Simulation summary

crystal & symmetry & method & ratio of the second-greatest to the greatest of the three principal plasma energies & share of sunlight that a flat surface absorbs [%] & transmittance of daylight through a film 10 nm thick [%] & plasmonic quality −ε1/ε2 at 633 nm & reflectance at 633 nm [%] & contrast of the reflectance between polarisations at 633 nm [points] \\
\hline
Sc6Sn2O & P-3m1 & r²SCAN & 1 & 54 & 32 & 0.00 & 46 & 8 \\